Simulation summary

caesium magnesium bromide (CsMgBr3) (P63/mmc, no. 194), (10-10) surface, 19.6 Å film
functional: WC
computed band gap: 4.11 eV

ordered ZrIn0.5Al0.5(100) surface (I-4m2, no. 119), 4.1 Å film
functional: HSE12s
computed band gap: 0.00 eV

LaSc2Ga2 (I4/mmm), (100) surface, 6.6 Å film
functional: HSE06
computed band gap: 0.00 eV

Pt1 S2 Se2 Ta1 (Cm, no. 8), freestanding sheet, 3 layers
functional: HSE06+D3(BJ)
computed band gap: 0.00 eV

Co5 Fe1 Ni12(100) surface (Cmmm, no. 65), 10.4 Å film
functional: HSE12
computed band gap: 0.00 eV

La1 N1 Ni1 Si1(100) surface (P4/nmm, no. 129), 7.6 Å film
functional: PBEsol
computed band gap: 0.00 eV

Ru4FeGa5 (P4/mmm), (110) surface, 4.2 Å film
functional: HSE06
computed band gap: 0.00 eV

Rh2 Ti1(001) surface (Pnma, no. 62), 15.6 Å film
functional: HSE12s
computed band gap: 0.00 eV